Calculated properties

r²SCAN with HSE06 band edges predicts that Ce on Mg's site in MgZnO2 (space group Pmc21) (an ordered alloy) (remark: an unsure finite-size correction; not checked against measurements) has a zero-phonon transition energy for hole capture by the q = +1 defect of 2.10 eV, a lattice relaxation energy for hole capture by the +1 charge state of 0.76 eV, an avg. phonon energy (h⁺ capture at q = +1) of 64 meV, a lower limit on the Huang–Rhys factor for hole capture by a center of charge +1 of 11.9, a classical hole capture barrier from the configuration coordinate diagram (initial charge +1) of 0.58 eV and a spectral width of the emission at T = 300 K (h⁺ capture, initial q = +1) of 0.57 eV. DFT-r2SCAN predicts that interstitial hydrogen complexed with an arsenic vacancy in zinc-blende gallium arsenide (space group #216) (total magnetic moment 0 μB for q = +2 and 1 μB for q = +1, metastable configuration at q = +1) (remark: one charge is never the lowest (negative U); such values missed their lab check) has a Franck–Condon relaxation energy in charge state +2 after a vertical transition from charge state +1 of 0.50 eV, a Huang–Rhys S of the final charge state +2 after a vertical transition at the geometry of charge state +1 of 40, an effective vibrational energy ħΩ of the charge +2 state along the +2/+1 configuration coordinate of 12 meV, a Franck–Condon relaxation energy in charge state +1 after a vertical transition from charge state +2 of 0.39 eV, a Huang–Rhys S of the final charge state +1 after a vertical transition at the geometry of charge state +2 of 31 and an effective vibrational energy ħΩ of the charge +1 state along the +2/+1 configuration coordinate of 13 meV. DFT-r2SCAN predicts that aluminum phosphide (AlP) (space group #216) (under uniaxial tension along [111], all other stress components relaxed) has a strain energy at 15% tensile strain of 196.4 meV atom⁻¹, a strain energy at 17.5% tensile strain of 252.6 meV atom⁻¹ and a strain energy at 20% tensile strain of 308.3 meV atom⁻¹. harmonic transition-state theory on r²SCAN+rVV10//rev-vdW-DF2 gives loss of CH3CH(CH2)CH3 from cyclopentadienyl Al(CH3CH(CH2)CH3)2(Cp)* to give Al(CH3CH(CH2)CH3)(Cp)* and CH3CH(CH2)CH3* on the Al termination of Ni2Al3(10-11) (remark: the same calculation in rev-vdW-DF2 missed its lab check on barriers) a log₁₀(k_−1/s⁻¹), reverse step, per site with θ = 1 for each reacting adsorbate, T = 300 °C of 5.2 and a log10 of the reactive sticking coefficient at 300 °C of 0.0. DFT-HSE06 predicts that H interstitial near SiO2 on both polar faces of GaN (1.8 Å into the amorphous SiO2 from interface 1, the Ga face, (0001), of GaN against SiO2, bonded to 1 O at charge +1, bonded to 1 Ga at charge -1) (remark: one site in one model; this method missed its lab check; includes rebonding) has a mass-weighted structural difference between the equilibrium geometries in charge states +1 and -1 of 9.3 amu^½ Å. binary-encounter-Bethe (BEB) theory on G0W0 levels//ωB97X-D3(BJ) predicts that gaseous PPhCl2 (name: dichloro(phenyl)phosphine) (remark: not checked against measurements) has an electron energy at the peak of the ionisation cross section of 69 eV. r²SCAN+rVV10 predicts that the ligand transfer F* + In(CH3)3 → CH3* + InF(CH3)2, which hands CH3 to a top Si atom (originally bonded to 3 O and 1 F) on am-SiO2 with 4.1 F per nm² of surface (A = 1.45 nm² per surface cell) (remark: one patch of a glass that a learned potential made; the surface is metastable, as it has a lower form) has a zero-point vibrational energy correction to the barrier from the adsorbed state of 0.02 eV, a ΔZPE of the transition state relative to the separated reactants of 0.06 eV, a ΔZPE of adsorption before reaction of 0.03 eV and a ZPVE correction to ΔE_rxn (separated products relative to separated reactants) of 0.03 eV. r²SCAN ΔSCF on r²SCAN+rVV10 geometries gives a surface O atom (bonded to 2 H and Al; donating 2 H bonds to O; level with the adsorbate-free surface's top heavy atom; one of 2 alike) beside reacted SiH2Cl2 (split into ClH2Si (on O) and Cl (with no bond to the surface)) on AlN(0001) surface with 3/4 of the topmost Al atoms terminated by OH and the remaining 1/4 by H2O (θ = 1.00 nm⁻²) (remark: its lab check passed, but had no case like this; the slab has an unscreened polarization field; the surface is metastable, as it has a lower form; the slab's own field lowers the top's lines by roughly 0.55 eV against the substrate's; other products may be lower) a binding energy Eb of the oxygen 1s level with respect to the vacuum level of the surface without adsorbates (calibrated to one measured line) of 538.12 eV. r²SCAN+rVV10 predicts that layered hexagonal AlN co-doped with 25 cat% Ca and 25 cat% Sn, held flat (fully relaxed Al24Ca12Sn12N48 supercell, one special quasi-random structure) has a V per cation of 24.92 Å3 and a c/a axial ratio of 1.269. DFT-r2SCAN predicts that an O atom (bonded to 2 Ga and 1 Zn at 1.81 to 1.93 Å) in amorphous InGaZnO_x (In/Ga/Zn molar ratio 1/3/2) (pristine, quenched model 6) (remark: such values missed their lab check; a learned potential made the glass) has a NQCC C_Q for ¹⁷O of 5.01 MHz and an electric-field-gradient (EFG) asymmetry η of 0.31. harmonic transition-state theory on r²SCAN+rVV10//rev-vdW-DF2 gives the splitting of surface-bound SiH3N(CH3)2 into adsorbed SiH2N(CH3)2 and one hydrogen adatom on the silicon-terminated (112) face of tetragonal WSi2 precovered with 14.5 fluorine atoms per square nanometer (lateral cell area: 1.24 nm²) (remark: the same calculation in rev-vdW-DF2 missed its lab check on clean surfaces' barriers; the layer has a lower arrangement that the search missed; the surface itself rearranges; the layer rearranges into a higher form than its reference, and a lower one may exist; may include a further rebuilding of the surface; any barrier to entering the layer is left out; may be too fast, as any rise to the separated fragments isn't counted) a log₁₀ of the reaction probability per gas-surface collision at 300 °C, without blocking by the layer of -6.2. HSE06 on r²SCAN+rVV10 geometries predicts that (Be, Ti)-codoped AlN in the rocksalt structure (4.17% and 4.17% of cation sites, respectively) (fully relaxed Al44Be2Ti2N48 supercell, one special quasi-random structure) (remark: the same calculation in r2SCAN+rVV10 missed its lab check) has a ΔE relative to wurtzite of 279.7 meV per formula unit.